Calculated properties

MnFe2MgN (P4/mmm), (001) plane strained biaxially by -1% by PBEsol+DMFT -> maximum dynamically screened moment of a d shell in the paramagnetic state 1.995 μB, maximum short-time (τ = 0) d-shell moment 2.628 μB
HfCo2P2 (I4/mmm) by PBEsol+DMFT -> maximum dynamically screened moment of a d shell in the paramagnetic state 0.238 μB, maximum short-time (τ = 0) d-shell moment 1.333 μB, QP mass enhancement 1.425
BaNi2Ge (P6_3/mmc) by PBEsol+DMFT -> maximum dynamically screened moment of a d shell in the paramagnetic state 0.070 μB, maximum short-time (τ = 0) d-shell moment 0.949 μB, QP mass enhancement 1.266
Nb2Sn (I4/mmm) by PBEsol+DMFT -> maximum dynamically screened moment of a d shell in the paramagnetic state 0.051 μB, maximum short-time (τ = 0) d-shell moment 1.745 μB, QP mass enhancement 1.112
Co2Cu2Ni (P-1), P-1 order with 61% unlike pairs by PBEsol+DMFT -> maximum dynamically screened moment of a d shell in the paramagnetic state 1.078 μB, maximum short-time (τ = 0) d-shell moment 1.653 μB, QP mass enhancement 2.609
PtNiF2 (R-3m), (0001) plane strained biaxially by +3.6% by PBEsol+DMFT -> maximum dynamically screened moment of a d shell in the paramagnetic state 1.929 μB, maximum short-time (τ = 0) d-shell moment 1.947 μB
MnRh2Al4 (P4/mmm), in the unit cell of MnRh2Cd4 by PBEsol+DMFT -> maximum dynamically screened moment of a d shell in the paramagnetic state 3.443 μB, maximum short-time (τ = 0) d-shell moment 3.606 μB
FeCo4Ga3 (P4/mmm) by PBEsol+DMFT -> maximum dynamically screened moment of a d shell in the paramagnetic state 2.524 μB, maximum short-time (τ = 0) d-shell moment 2.747 μB
Ta4Ni3 (P6/mmm) by PBEsol+DMFT -> maximum dynamically screened moment of a d shell in the paramagnetic state 0.081 μB, maximum short-time (τ = 0) d-shell moment 1.074 μB, QP mass enhancement 1.138
MnInSi (Pnma), in the unit cell of MnAlSi by PBEsol+DMFT -> maximum dynamically screened moment of a d shell in the paramagnetic state 0.130 μB, maximum short-time (τ = 0) d-shell moment 1.754 μB
WMo2S6 (P-6m2) by PBEsol+DMFT -> maximum dynamically screened moment of a d shell in the paramagnetic state 0.000 μB, maximum short-time (τ = 0) d-shell moment 1.725 μB
Ti6Al2O (P-3m1), external pressure of 9 GPa by PBEsol+DMFT -> maximum dynamically screened moment of a d shell in the paramagnetic state 0.216 μB, maximum short-time (τ = 0) d-shell moment 1.647 μB, QP mass enhancement 1.265
spinel Ni2GeO4, uniaxially strained by +3% along [110], zero transverse strain by PBEsol+DMFT -> maximum dynamically screened moment of a d shell in the paramagnetic state 1.882 μB, maximum short-time (τ = 0) d-shell moment 1.914 μB
Hf4NbS8Te2 (P3m1), -1% uniaxial strain parallel to [11-20] by PBEsol+DMFT -> maximum dynamically screened moment of a d shell in the paramagnetic state 0.273 μB, maximum short-time (τ = 0) d-shell moment 1.749 μB, QP mass enhancement 1.135
LuFeZn4 (F-43m) by PBEsol+DMFT -> maximum dynamically screened moment of a d shell in the paramagnetic state 1.416 μB, maximum short-time (τ = 0) d-shell moment 2.130 μB, QP mass enhancement 2.547
Mo3Ge (Pm-3m) by PBEsol+DMFT -> maximum dynamically screened moment of a d shell in the paramagnetic state 0.141 μB, maximum short-time (τ = 0) d-shell moment 1.728 μB, QP mass enhancement 1.137
MnCoF6 (R-3) by PBEsol+DMFT (remark: not the ground state) -> maximum dynamically screened moment of a d shell in the paramagnetic state 2.963 μB, maximum short-time (τ = 0) d-shell moment 3.076 μB
ZrWCoSi2 (I-4m2) by PBEsol+DMFT -> maximum dynamically screened moment of a d shell in the paramagnetic state 0.559 μB, maximum short-time (τ = 0) d-shell moment 1.502 μB, QP mass enhancement 1.482
GdCoAl2 (Cmmm) by PBEsol+DMFT -> maximum dynamically screened moment of a d shell in the paramagnetic state 0.137 μB, maximum short-time (τ = 0) d-shell moment 1.377 μB, QP mass enhancement 1.207
CoNi6Ga (P4/mmm) by PBEsol+DMFT -> maximum dynamically screened moment of a d shell in the paramagnetic state 1.346 μB, maximum short-time (τ = 0) d-shell moment 1.774 μB, QP mass enhancement 2.631
hexagonal ZnTiO3, -1% uniaxial strain parallel to [0001] by PBEsol+DMFT -> maximum dynamically screened moment of a d shell in the paramagnetic state 0.000 μB, maximum short-time (τ = 0) d-shell moment 1.171 μB
FeCoIn (P3m1) by PBEsol+DMFT -> maximum dynamically screened moment of a d shell in the paramagnetic state 2.524 μB, maximum short-time (τ = 0) d-shell moment 2.736 μB
Ta2Ni (I4/mmm) by PBEsol+DMFT -> maximum dynamically screened moment of a d shell in the paramagnetic state 0.076 μB, maximum short-time (τ = 0) d-shell moment 1.040 μB, QP mass enhancement 1.088
Sr2PtNiO6 (R-3), -0.5% biaxial strain in the (11-20) plane by PBEsol+DMFT -> maximum dynamically screened moment of a d shell in the paramagnetic state 0.252 μB, maximum short-time (τ = 0) d-shell moment 1.281 μB